Computed values

We ran G0W0@ωB97X-D3(BJ)//ωB97X-D3(BJ) on gaseous SiH3(hmds) (name: (bis(trimethylsilyl)amino)silane) (remark: not checked against measurements) and found that its BE of occupied level 15 (levels counted from the highest, degeneracies grouped) is 22.0 eV, its BE of occupied level 16 (levels counted from the highest, degeneracies grouped) is 22.8 eV, its BE of occupied level 17 (levels counted from the highest, degeneracies grouped) is 22.9 eV and its BE of occupied level 18 (levels counted from the highest, degeneracies grouped) is 25.5 eV.